Computed values

Crystal & System & Functional & Remark & Isotropic component of the aluminum-27 hyperfine interaction [MHz] & ²⁷Al dipolar hyperfine coupling b (A_∥ = a_iso + 2b) [MHz] \\
\hline
AlN & N_i-Zr_Al complex, charge +1, spin 1/2, about C1 symmetry, nucleus: Al with 4 N at 1.85 to 1.87 Å, 2.7 Å from the atom with the most spin & HSE06 & the isotropic part lacks core polarization & 61.0 & 7.50 \\